{"formula": "calcium iron tungsten oxide (Ca3Fe2W2O12)", "sg": "Pm, monoclinic", "xc": "r²SCAN+U", "nearest neighbours (W–O) [Å]": 1.83, "nearest neighbours (Fe–O) [Å]": 1.99, "nearest neighbours (Ca–O) [Å]": 2.31}